First-principles data

[r2SCAN] InGaSbAs (space group P4/nmm): a = 5.659 Å, c-axis lattice parameter = 5.973 Å, ρ = 6.618 g cm⁻³, nearest-neighbor distance averaged over all atoms = 2.764 Å
[r2SCAN] tetragonal Ni2AuGa (space group P4/mmm), +1.2% biaxial strain parallel to (001): a = 3.850 Å, c-axis lattice parameter = 3.516 Å, ρ = 12.24 g cm⁻³, nearest-neighbor distance averaged over all atoms = 2.607 Å, minimum first-shell coordination distance d_min of Ga = 2.607 Å, maximum first-shell bond length around gallium = 2.722 Å
[r2SCAN] tetragonal TiRh2Ge2 (space group I4/mmm), +3% biaxial strain parallel to (001): a = 4.065 Å, c-axis lattice parameter = 9.935 Å, ρ = 8.070 g cm⁻³, nearest-neighbor distance averaged over all atoms = 2.530 Å, minimum first-shell coordination distance d_min of Ti = 3.106 Å, maximum first-shell bond length around titanium = 3.209 Å
[r2SCAN] orthorhombic MgZnSSe (space group Pmm2), -1% biaxial strain parallel to (001): a = 3.942 Å, lattice parameter b = 3.976 Å, c-axis lattice parameter = 5.747 Å, ρ = 3.700 g cm⁻³, nearest-neighbor distance averaged over all atoms = 2.405 Å, minimum first-shell coordination distance d_min of Zn = 2.367 Å
[r2SCAN] tetragonal In4GaAs4Sb (space group I-4m2), +0.75% biaxial strain parallel to (001): a = 4.354 Å, c-axis lattice parameter = 30.36 Å, ρ = 5.486 g cm⁻³, nearest-neighbor distance averaged over all atoms = 2.631 Å, minimum first-shell coordination distance d_min of Ga = 2.535 Å, maximum first-shell bond length around gallium = 2.535 Å
[PBEsol] monoclinic Sn4STe3 (space group C2/m): a = 14.42 Å, lattice parameter b = 4.362 Å, c-axis lattice parameter = 7.489 Å, ρ = 6.361 g cm⁻³, nearest-neighbor distance averaged over all atoms = 3.000 Å, angle between the a and c axes of the conventional cell = 99.64 °
[r2SCAN] cubic CuPbBi (space group F-43m), P = 3 GPa: a = 6.658 Å, ρ = 10.80 g cm⁻³, nearest-neighbor distance averaged over all atoms = 2.883 Å, mean bond length between the Pb site and its 4 nearest neighbours = 2.883 Å
[r2SCAN] FeCoNi2 (space group P4/mmm), +1% biaxial strain in the (001) plane: a = 3.516 Å, c-axis lattice parameter = 3.548 Å, ρ = 8.788 g cm⁻³, nearest-neighbor distance averaged over all atoms = 2.487 Å, minimum first-shell coordination distance d_min of Fe = 2.487 Å, maximum first-shell bond length around iron = 2.498 Å
[r2SCAN] Al4CN2O (space group I-42m): a = 4.387 Å, c-axis lattice parameter = 8.954 Å, ρ = 3.159 g cm⁻³, nearest-neighbor distance averaged over all atoms = 1.906 Å
[PBEsol] trigonal GaAl2P3 (space group P3m1), +2% [0001] uniaxial strain: a = 3.846 Å, c-axis lattice parameter = 9.644 Å, ρ = 2.911 g cm⁻³, nearest-neighbor distance averaged over all atoms = 2.368 Å, minimum first-shell coordination distance d_min of Ga = 2.367 Å, maximum first-shell bond length around gallium = 2.384 Å
[HSE06] orthorhombic Sc5In3N8 (space group Pmmm): a = 3.216 Å, lattice parameter b = 6.415 Å, c-axis lattice parameter = 9.134 Å, ρ = 6.003 g cm⁻³, nearest-neighbor distance averaged over all atoms = 2.256 Å
[r2SCAN] tetragonal MgZnS2 (space group P-4m2), +2% biaxial strain parallel to (001): a = 3.974 Å, c-axis lattice parameter = 5.398 Å, ρ = 2.995 g cm⁻³, nearest-neighbor distance averaged over all atoms = 2.384 Å, minimum first-shell coordination distance d_min of Zn = 2.366 Å, maximum first-shell bond length around zinc = 2.366 Å
[PBEsol] rutile tungsten dioxide (space group P42/mnm): a = 4.966 Å, c-axis lattice parameter = 2.678 Å, ρ = 10.85 g cm⁻³, nearest-neighbor distance averaged over all atoms = 1.968 Å, average distance from W to its 6 nearest neighbors = 2.018 Å; vs experimental value: WO2 (δ, P21/c): density 10.82 g/cm³ (theoretical (X-ray) density)
[r2SCAN] tetragonal AlB2N3 (space group I-4m2): a = 2.713 Å, c-axis lattice parameter = 11.89 Å, ρ = 3.440 g cm⁻³, nearest-neighbor distance averaged over all atoms = 1.649 Å, minimum first-shell coordination distance d_min of B = 1.613 Å, maximum first-shell bond length around boron = 1.620 Å
[r2SCAN] anatase-type zirconia, -1.2% biaxial strain parallel to (110): a = 4.021 Å, c-axis lattice parameter = 10.58 Å, ρ = 4.784 g cm⁻³, nearest-neighbor distance averaged over all atoms = 2.073 Å, minimum first-shell coordination distance d_min of O = 2.073 Å, maximum first-shell bond length around oxygen = 2.143 Å; vs experimental value: unstrained ZrO2 (phase not stated): density 5.89 g/cm³
[r2SCAN] monoclinic In2H2O2SeS (space group Pm): a = 6.034 Å, lattice parameter b = 3.734 Å, c-axis lattice parameter = 6.262 Å, ρ = 4.710 g cm⁻³, nearest-neighbor distance averaged over all atoms = 1.630 Å, angle between the a and c axes of the conventional cell = 110.5 °